At the HSE06 hybrid DFT level, technetium replacing aluminum in aluminum nitride (charge +2, spin 1, about C3v symmetry, nucleus: Tc with 4 N at 1.89 to 1.94 Å, part of the defect and with the most spin) (remark: not checked against measurements) shows an eQV_zz/h for the technetium-99 nucleus of -1.09 MHz and an EFG asymmetry parameter η of 0.00.
According to HSE06 hybrid DFT, technetium replacing hafnium in monoclinic hafnium dioxide (P2_1/c) (charge +1, spin 1, about C1 symmetry, nucleus: Tc with 7 O at 1.93 to 2.15 Å, part of the defect and with the most spin) (remark: not checked against measurements) has an eQV_zz/h for the technetium-99 nucleus of -27.0 MHz and an EFG asymmetry parameter η of 0.65.
According to r2SCAN on HSE06 geometries, technetium replacing titanium in rutile titania (P4_2/mnm) (charge -1, spin 1, about D2h symmetry, nucleus: Tc with 6 O at 2.00 to 2.05 Å, part of the defect and with the most spin) (remark: not checked against measurements) has an eQV_zz/h for the technetium-99 nucleus of -17.0 MHz.
At the PBEsol on HSE06 geometries level, a substitutional technetium dopant in cubic diamond (carbon) (charge 0, spin 1/2, about D2d symmetry, nucleus: Tc with 12 C at 1.83 to 2.59 Å, part of the defect and with the most spin) (remark: not checked against measurements) shows an eQV_zz/h for the technetium-99 nucleus of -44.5 MHz.